## amorphous In-Ga-Zn oxide (In:Ga:Zn = 2:1:1), Ga atom (with a share of the trapped electrons; neighbours O at 1.86, 1.91 and 1.91 Å; nearest metal Ga at 2.41 Å; 1.0 Å from the defect) at an O vacancy with one H 2.2 Å away (charge -1; as H on metal; the missing O was bonded to 1 In and 2 Ga; the metals nearest to the vacant site are Ga at 1.0 Å, Ga at 1.8 Å, In at 2.7 Å, In at 3.0 Å and Zn at 3.4 Å)
LAK ΔSCF on r2SCAN geometries results
remark: not checked against measurements; a learned potential made the glass; metals trap two of the electrons, and in HSE06 such forms are almost never as stable as charge +1; without the cell's charged background, about 0.2 eV higher per unit of positive charge
core-level Ga 2p binding-energy shift (relative to its element's mean in the defect-free film): -0.53 eV

## amorphous In-Ga oxide (In:Ga = 1:5), Ga atom (with a share of the trapped electrons; neighbours O at 1.88 and 1.92 Å; H at 1.84 Å; nearest metal In at 2.62 Å; 1.84 Å from the defect) at an O vacancy holding one H (charge -1; as H on metal; the missing O was bonded to 3 Ga; nearest metals Ga at 1.9 Å, Ga at 2.1 Å, Ga at 2.2 Å, Ga at 3.2 Å and Ga at 3.3 Å)
LAK ΔSCF on r2SCAN geometries results
remark: not checked against measurements; a learned potential made the glass; metals trap two of the electrons, and in HSE06 such forms are almost never as stable as charge +1; without the cell's charged background, about 0.2 eV higher per unit of positive charge
core-level Ga 2p binding-energy shift (relative to its element's mean in the defect-free film): -0.68 eV

## amorphous Ga-Zn mixed oxide with a molar Ga-to-Zn ratio of 1:1, Ga atom (with a share of the trapped electrons; neighbours O at 1.85, 1.96 and 2.06 Å; nearest metal Ga at 2.49 Å; 1.22 Å from the defect) at an O vacancy (charge 0; the missing O was bonded to 2 Ga and 2 Zn; nearest metals Ga at 1.2 Å, Ga at 1.6 Å, Zn at 2.4 Å, Zn at 2.4 Å and Zn at 3.4 Å)
LAK ΔSCF on r2SCAN geometries results
remark: not checked against measurements; a learned potential made the glass
core-level Ga 2p binding-energy shift (relative to its element's mean in the defect-free film): -0.02 eV

## amorphous Ga-Zn oxide (Ga:Zn = 5:1), Ga atom (with a share of the trapped electrons; neighbours O at 1.86, 1.90 and 1.91 Å; nearest metal Ga at 2.61 Å; 3.68 Å from the defect) at interstitial H (charge -1; as a hydroxyl; nearest metals Ga at 2.4 Å, Ga at 2.6 Å, Zn at 2.7 Å, Ga at 3.0 Å and Ga at 3.2 Å)
HSE06 ΔSCF on r2SCAN geometries results
remark: not checked against measurements; a learned potential made the glass; metals trap two of the electrons; includes a lasting rearrangement of the glass; without the cell's charged background, about 0.2 eV higher per unit of positive charge
core-level Ga 2p binding-energy shift (relative to its element's mean in the defect-free film): -0.44 eV

## SiO2 on the polar faces of GaN, Ga atom (bonded to 3 N at 1.93 to 1.94 Å; 1.9 Å from the defect's centre; 3.4 Å into the GaN from the interface at the Ga face (0001) of GaN) at an N vacancy (charge +1; 3.9 Å into the GaN from the interface at the Ga face (0001) of GaN) in a stack
r2SCAN ΔSCF on HSE06 geometries results
remark: atoms' shifts narrowly missed their lab check; one small model of the interface
core-level Ga 2p binding-energy shift (relative to the mean line inside the GaN without the defect): 0.42 eV

## amorphous phase of In-Ga-Zn-O with 1:3:2 cation stoichiometry, Ga atom (neighbours O at 1.81, 1.82 and 1.86 Å; H at 1.67 Å; nearest metal Zn at 2.85 Å; 1.67 Å from the defect) at an O vacancy holding one H (charge +1; as H on metal; the missing O was bonded to 2 Ga and 1 Zn; nearest metals Ga at 1.8 Å, Ga at 1.9 Å, Zn at 2.2 Å, Ga at 2.9 Å and Zn at 3.4 Å)
HSE06 ΔSCF on r2SCAN geometries results
remark: not checked against measurements; a learned potential made the glass; without the cell's charged background, about 0.2 eV higher per unit of positive charge
core-level Ga 2p binding-energy shift (relative to its element's mean in the defect-free film): 0.65 eV

## amorphous In-Ga oxide (In:Ga = 1:2), Ga atom (with a share of the trapped electrons; neighbours O at 1.90, 1.91 and 1.95 Å; nearest metal In at 2.69 Å; 1.46 Å from the defect) at an O vacancy holding one H (charge -1; as H on metal; the missing O was bonded to 1 In and 2 Ga; nearest metals Ga at 1.5 Å, In at 1.6 Å, Ga at 2.3 Å, Ga at 3.3 Å and In at 3.4 Å)
r2SCAN ΔSCF results
remark: not checked against measurements; a learned potential made the glass; metals trap two of the electrons, and in HSE06 such forms are almost never as stable as charge +1; without the cell's charged background, about 0.2 eV higher per unit of positive charge
core-level Ga 2p binding-energy shift (relative to its element's mean in the defect-free film): -0.63 eV

## amorphous Ga-Zn oxide (Ga:Zn = 1:2), Ga atom (with a share of the trapped electrons; neighbours O at 1.92, 1.92 and 1.98 Å; nearest metal Zn at 2.62 Å; 3.78 Å from the defect) at an O vacancy holding one H (charge -1; as H on metal; the missing O was bonded to 4 Zn; nearest metals Zn at 1.7 Å, Zn at 2.0 Å, Zn at 2.3 Å, Zn at 2.7 Å and Zn at 3.3 Å)
HSE06 ΔSCF on r2SCAN geometries results
remark: not checked against measurements; a learned potential made the glass; it may ionize in a larger cell; metals trap two of the electrons, and in HSE06 such forms are almost never as stable as charge +1; includes a lasting rearrangement of the glass; without the cell's charged background, about 0.2 eV higher per unit of positive charge
core-level Ga 2p binding-energy shift (relative to its element's mean in the defect-free film): -1.21 eV